Calculated properties

* aqueous conversion of [Cu(C2H2N3)(C2H3N3)(H2O)3]⁺ (square pyramidal, doublet, ligand bound by 2 ring N, protonated at ring N) to [Cu(C2H3N3)2(OH)(H2O)]⁺ (square planar, doublet, ligand bound by 2 ring N, protonated at ring N ×2), balanced by liquid water; ligand, in any protonation state: 1,2,4-triazole: r2SCAN-D4/SMD//B3LYP-D4 with no outer waters (remark: not checked against measurements) standard Gibbs free energy change at 25 °C 19.0 kJ mol⁻¹
* aqueous conversion of [Mn(C2H6O7P2)(H2O)4]⁺ (octahedral, quintet, ligand bound by 2 phosphoryl O, protonated at alcohol O and phosphoryl O ×2) to [Mn(C2H7O7P2)(OH)(H2O)3]⁺ (octahedral, quintet, ligand bound by 2 phosphoryl O, protonated at alcohol O and phosphoryl O ×3), balanced by liquid water; ligand, in any protonation state: 1-hydroxyethane-1,1-diphosphonate: ωB97M-V/SMD//B3LYP-D4 with 12 explicit outer waters and a learned potential's vibrations (remark: not checked against measurements; unsure by about 10 kJ/mol) standard Gibbs free energy change at 25 °C 42.0 kJ mol⁻¹
* the aqueous conversion of [TeO2(H3SiO4)(OH)3]²⁻ (octahedral, singlet, ligand bound by 1 O, protonated at O ×3) to [TeO3(H3SiO4)(OH)]²⁻ (trigonal bipyramidal, singlet, ligand bound by 1 O, protonated at O ×3), balanced by liquid water; ligand, in any protonation state: silicate: LC-ωPBE-D3(BJ)/SMD//B3LYP-D4 with no outer waters (remark: not checked against measurements) standard Gibbs free energy change at 25 °C 9.3 kJ mol⁻¹
* the aqueous conversion of [Cd(CH2N5)(OH)(H2O)4] (distorted octahedral, singlet, ligand bound by 1 ring N) to [Cd(CH2N5)(OH)(H2O)2] (tetrahedral, singlet, ligand bound by 1 ring N), balanced by liquid water; ligand, in any protonation state: 5-aminotetrazolate: PBE0-D3(BJ)/SMD//B3LYP-D4 with no outer waters (remark: not checked against measurements) standard Gibbs free energy change at 25 °C -2.9 kJ mol⁻¹
* aqueous conversion of [WF2(OH)3(H2O)]⁻ (octahedral, triplet) to [WOF2(OH)]⁻ (square planar, singlet), balancing H2O in the liquid state: LC-ωPBE-D3(BJ)/SMD//B3LYP-D4 with no outer waters (remark: not checked against measurements) standard Gibbs free energy change at 25 °C 52.8 kJ mol⁻¹
* the aqueous conversion of [Hg(C6H5N3)(H2O)5]²⁺ (distorted octahedral, singlet, ligand bound by 1 ring N, protonated at ring N) to [Hg(C6H5N3)(H2O)4]²⁺ (square pyramidal, singlet, ligand bound by 1 ring N, protonated at ring N), balanced by liquid water; ligand, in any protonation state: benzotriazole: ωB97M-V/SMD//B3LYP-D4 with no outer waters (remark: not checked against measurements) standard Gibbs free energy change at 25 °C -1.5 kJ mol⁻¹
* the aqueous conversion of [Pb(H2PO4)2(H2O)3] (roughly square pyramidal, singlet, ligand bound by 2 phosphoryl O, protonated at phosphoryl O ×4) to [Pb(H2PO4)2(H2O)2] (seesaw, singlet, ligand bound by 2 phosphoryl O, protonated at phosphoryl O ×4), balanced by liquid water; ligand, in any protonation state: phosphate: LC-ωPBE-D3(BJ)/SMD//B3LYP-D4 with no outer waters (remark: not checked against measurements) standard Gibbs free energy change at 25 °C -14.9 kJ mol⁻¹
* the aqueous conversion of [Mn(C2H5NO2)(OH)(H2O)4]²⁺ (octahedral, quintet, ligand bound by 1 carboxyl O, protonated at amine N) to [Mn(C2H4NO2)(H2O)4]²⁺ (octahedral, quintet, ligand bound by 1 amine N and 1 carboxyl O), balanced by liquid water; ligand, in any protonation state: glycinate: PBE0-D3(BJ)/SMD//B3LYP-D4 with no outer waters (remark: not checked against measurements) standard Gibbs free energy change at 25 °C 2.3 kJ mol⁻¹
* aqueous conversion of [Mg(C4H5O6)(H2O)5]⁺ (octahedral, singlet, ligand bound by 1 carboxyl O, protonated at alcohol O ×2 and carboxyl O) to [Mg(C4H5O6)(H2O)4]⁺ (octahedral, singlet, ligand bound by 1 alcohol OH and 1 carboxyl O, protonated at alcohol O, carboxyl O and coordinated alcohol O), balanced by liquid water; ligand, in any protonation state: L-tartrate: LC-ωPBE-D3(BJ)/SMD//B3LYP-D4 with no outer waters (remark: not checked against measurements) standard Gibbs free energy change at 25 °C -5.3 kJ mol⁻¹
* aqueous conversion of [Ba(C3H3O4)(H2O)8]⁺ (capped square antiprismatic, singlet, ligand bound by 1 carboxyl O, protonated at carboxyl O) to [Ba(C3H3O4)(H2O)6]⁺ (dodecahedral, singlet, ligand bound by 2 carboxyl O, protonated at carboxyl O), balanced by liquid water; ligand, in any protonation state: malonate: r2SCAN-D4/SMD//B3LYP-D4 with no outer waters (remark: not checked against measurements) standard Gibbs free energy change at 25 °C -12.4 kJ mol⁻¹
* aqueous conversion of [Sr(C6H4O2)(OH)(H2O)6]⁻ (distorted capped square antiprismatic, singlet, ligand bound by 2 phenolic O) to [Sr(C6H4O2)(OH)(H2O)4]⁻ (capped trigonal prismatic, singlet, ligand bound by 2 phenolic O), balanced by liquid water; ligand, in any protonation state: catecholate: LC-ωPBE-D3(BJ)/SMD//B3LYP-D4 with no outer waters (remark: not checked against measurements) standard Gibbs free energy change at 25 °C 3.0 kJ mol⁻¹
* the aqueous conversion of [NbO(C2H3O2)(C2H4O2)(OH)2(H2O)] (distorted octahedral, singlet, ligand bound by 2 carboxyl O, protonated at carboxyl O) to [Nb(C2H3O2)2(OH)3] (pentagonal bipyramidal, singlet, ligand bound by 4 carboxyl O), balanced by liquid water; ligand, in any protonation state: acetate: PBE0-D3(BJ)/SMD//B3LYP-D4 with no outer waters (remark: not checked against measurements) standard Gibbs free energy change at 25 °C 5.1 kJ mol⁻¹
* the aqueous conversion of [Zr(C2H4NO2)(OH)(H2O)4]²⁺ (pentagonal bipyramidal, singlet, ligand bound by 1 O on N and 1 carbonyl O, protonated at amide N) to [Zr(C2H4NO2)(OH)(H2O)5]²⁺ (dodecahedral, singlet, ligand bound by 1 O on N and 1 carbonyl O, protonated at amide N), balanced by liquid water; ligand, in any protonation state: acetohydroxamate: ωB97M-V/SMD//B3LYP-D4 with no outer waters (remark: not checked against measurements) standard Gibbs free energy change at 25 °C 18.8 kJ mol⁻¹
* aqueous conversion of [La(C2H4NO2)(OH)(H2O)7]⁺ (tricapped trigonal prismatic, singlet, ligand bound by 1 carboxyl O) to [La(C2H4NO2)(OH)(H2O)6]⁺ (dodecahedral, singlet, ligand bound by 1 carboxyl O), balanced by liquid water; ligand, in any protonation state: glycinate: LC-ωPBE-D3(BJ)/SMD//B3LYP-D4 with no outer waters (remark: not checked against measurements) standard Gibbs free energy change at 25 °C -6.5 kJ mol⁻¹
* aqueous conversion of [Hg(C2HO4)(H2O)5]⁺ (octahedral, singlet, ligand bound by 1 carboxyl O, protonated at carboxyl O) to [Hg(C2HO4)(H2O)3]⁺ (trigonal bipyramidal, singlet, ligand bound by 2 carboxyl O, protonated at carboxyl O), balanced by liquid water; ligand, in any protonation state: oxalate: LC-ωPBE-D3(BJ)/SMD//B3LYP-D4 with no outer waters (remark: not checked against measurements) standard Gibbs free energy change at 25 °C -9.5 kJ mol⁻¹
* aqueous conversion of [Zr(C2O4)(OH)(H2O)4]⁺ (pentagonal bipyramidal, singlet, ligand bound by 2 carboxyl O) to [Zr(C2O4)(OH)(H2O)5]⁺ (dodecahedral, singlet, ligand bound by 2 carboxyl O), balanced by liquid water; ligand, in any protonation state: oxalate: PBE0-D3(BJ)/SMD//B3LYP-D4 with no outer waters (remark: not checked against measurements) standard Gibbs free energy change at 25 °C 20.1 kJ mol⁻¹
* the aqueous conversion of [Zr(C4H4O5)(OH)2(H2O)2] (distorted pentagonal bipyramidal, singlet, ligand bound by 1 alcohol OH and 2 carboxyl O, protonated at coordinated alcohol O) to [Zr(C4H4O5)(OH)2(H2O)] (octahedral, singlet, ligand bound by 1 alcohol OH and 2 carboxyl O, protonated at coordinated alcohol O), balanced by liquid water; ligand, in any protonation state: L-malate: PBE0-D3(BJ)/SMD//B3LYP-D4 with no outer waters (remark: not checked against measurements) standard Gibbs free energy change at 25 °C -5.6 kJ mol⁻¹
* the aqueous conversion of [Hg(NO3)(OH)(H2O)2] (distorted seesaw, singlet, ligand bound by 1 O) to [Hg(NO3)(OH)] (linear, singlet, ligand bound by 1 O), balanced by liquid water; ligand, in any protonation state: nitrate: ωB97M-V/SMD//B3LYP-D4 with no outer waters (remark: not checked against measurements) standard Gibbs free energy change at 25 °C -8.7 kJ mol⁻¹
* aqueous conversion of [As(C4H3O6)(OH)]⁻ (trigonal pyramidal, singlet, ligand bound by 1 alcohol O and 1 carboxyl O, protonated at alcohol O) to [As(C4H3O6)(OH)(H2O)]⁻ (seesaw, singlet, ligand bound by 1 alcohol O and 1 carboxyl O, protonated at alcohol O), balanced by liquid water; ligand, in any protonation state: L-tartrate: ωB97M-V/SMD//B3LYP-D4 with no outer waters (remark: not checked against measurements) standard Gibbs free energy change at 25 °C 14.9 kJ mol⁻¹
* the aqueous conversion of [Zn(C2H8N2)3]²⁺ (octahedral, singlet, ligand bound by 6 amine N) to [Zn(C2H8N2)3(H2O)]²⁺ (octahedral, singlet, ligand bound by 5 amine N), balanced by liquid water; ligand, in any protonation state: ethylenediamine: PBE0-D3(BJ)/SMD//B3LYP-D4 with no outer waters (remark: not checked against measurements) standard Gibbs free energy change at 25 °C 28.2 kJ mol⁻¹
* aqueous conversion of [Co(C3H4N2)(H2O)5]³⁺ (octahedral, singlet, ligand bound by 1 ring N, protonated at ring N) to [Co(C3H4N2)(H2O)5]³⁺ (octahedral, quintet, ligand bound by 1 ring N, protonated at ring N), ligand, in any protonation state: imidazole: ωB97M-V/SMD//B3LYP-D4 with 12 explicit outer waters and a learned potential's vibrations (remark: not checked against measurements; unsure by about 10 kJ/mol; a species may have a lower form) standard Gibbs free energy change at 25 °C 62.0 kJ mol⁻¹
* aqueous conversion of [Hg(C2O4)2(H2O)2]²⁻ (distorted square pyramidal, singlet, ligand bound by 3 carboxyl O) to [Hg(C2O4)2]²⁻ (tetrahedral, singlet, ligand bound by 4 carboxyl O), balanced by liquid water; ligand, in any protonation state: oxalate: ωB97M-V/SMD//B3LYP-D4 with no outer waters (remark: not checked against measurements) standard Gibbs free energy change at 25 °C -17.6 kJ mol⁻¹
* the aqueous conversion of [Y(C2O4)(OH)(H2O)5] (dodecahedral, singlet, ligand bound by 2 carboxyl O) to [Y(C2O4)(OH)(H2O)3] (trigonal prismatic, singlet, ligand bound by 2 carboxyl O), balanced by liquid water; ligand, in any protonation state: oxalate: LC-ωPBE-D3(BJ)/SMD//B3LYP-D4 with no outer waters (remark: not checked against measurements) standard Gibbs free energy change at 25 °C -3.5 kJ mol⁻¹
* the aqueous conversion of [Cr(C2H8N2)2(H2O)2]³⁺ (octahedral, quartet, ligand bound by 4 amine N) to [Cr(C2H8N2)(C2H9N2)(OH)(H2O)2]³⁺ (octahedral, quartet, ligand bound by 3 amine N, protonated at amine N), balanced by liquid water; ligand, in any protonation state: ethylenediamine: LC-ωPBE-D3(BJ)/SMD//B3LYP-D4 with no outer waters (remark: not checked against measurements) standard Gibbs free energy change at 25 °C 20.4 kJ mol⁻¹
* aqueous conversion of [Zr(C6H4NO2)(OH)(H2O)5]²⁺ (dodecahedral, singlet, ligand bound by 1 carboxyl O and 1 ring N) to [Zr(C6H4NO2)(OH)(H2O)4]²⁺ (pentagonal bipyramidal, singlet, ligand bound by 1 carboxyl O and 1 ring N), balanced by liquid water; ligand, in any protonation state: picolinate: r2SCAN-D4/SMD//B3LYP-D4 with no outer waters (remark: not checked against measurements) standard Gibbs free energy change at 25 °C -8.1 kJ mol⁻¹
* the aqueous conversion of [Fe(C6H5O2)(H2O)4]⁺ (octahedral, quintet, ligand bound by 1 phenolic O and 1 phenolic OH, protonated at coordinated phenolic O) to [Fe(C6H5O2)(H2O)5]⁺ (octahedral, quintet, ligand bound by 1 phenolic O, protonated at phenolic O), balanced by liquid water; ligand, in any protonation state: catecholate: ωB97M-V/SMD//B3LYP-D4 with no outer waters (remark: not checked against measurements) standard Gibbs free energy change at 25 °C 7.6 kJ mol⁻¹
* aqueous conversion of [B(H3SiO4)2(OH)] (trigonal planar, singlet, ligand bound by 2 O, protonated at O ×6) to [B(H3SiO4)2(OH)(H2O)] (tetrahedral, singlet, ligand bound by 2 O, protonated at O ×6), balanced by liquid water; ligand, in any protonation state: silicate: ωB97M-V/SMD//B3LYP-D4 with no outer waters (remark: not checked against measurements) standard Gibbs free energy change at 25 °C 24.7 kJ mol⁻¹
* the aqueous conversion of [Sc(SO4)2(H2O)4]⁻ (pentagonal bipyramidal, singlet, ligand bound by 3 sulfuryl O) to [Sc(SO4)2(H2O)4]⁻ (octahedral, singlet, ligand bound by 2 sulfuryl O), ligand, in any protonation state: sulfate: PBE0-D3(BJ)/SMD//B3LYP-D4 with no outer waters (remark: not checked against measurements) standard Gibbs free energy change at 25 °C -0.1 kJ mol⁻¹
* the aqueous conversion of [Ce(C4H4O4)(H2O)8]⁺ (capped square antiprismatic, doublet, ligand bound by 1 carboxyl O) to [Ce(C4H4O4)(H2O)7]⁺ (dodecahedral, doublet, ligand bound by 1 carboxyl O), balanced by liquid water; ligand, in any protonation state: succinate: LC-ωPBE-D3(BJ)/SMD//B3LYP-D4 with no outer waters (remark: not checked against measurements) standard Gibbs free energy change at 25 °C 1.8 kJ mol⁻¹
* the aqueous conversion of [Te(C6H4O2)(OH)2] (seesaw, singlet, ligand bound by 2 phenolic O) to [Te(C6H4O2)(OH)2(H2O)] (square pyramidal, singlet, ligand bound by 2 phenolic O), balanced by liquid water; ligand, in any protonation state: catecholate: PBE0-D3(BJ)/SMD//B3LYP-D4 with no outer waters (remark: not checked against measurements) standard Gibbs free energy change at 25 °C 8.5 kJ mol⁻¹
* aqueous conversion of [Cd(C6H6O7)(H2O)3] (distorted octahedral, singlet, ligand bound by 1 alcohol OH and 2 carboxyl O, protonated at carboxyl O and coordinated alcohol O) to [Cd(C6H6O7)(H2O)5] (octahedral, singlet, ligand bound by 1 carboxyl O, protonated at alcohol O and carboxyl O), balanced by liquid water; ligand, in any protonation state: citrate: PBE0-D3(BJ)/SMD//B3LYP-D4 with no outer waters (remark: not checked against measurements) standard Gibbs free energy change at 25 °C 20.2 kJ mol⁻¹
* aqueous conversion of [Cd(CH2N5)2(H2O)4] (distorted octahedral, singlet, ligand bound by 2 ring N) to [Cd(CH2N5)2(H2O)3] (trigonal bipyramidal, singlet, ligand bound by 2 ring N), balanced by liquid water; ligand, in any protonation state: 5-aminotetrazolate: PBE0-D3(BJ)/SMD//B3LYP-D4 with no outer waters (remark: not checked against measurements) standard Gibbs free energy change at 25 °C -1.5 kJ mol⁻¹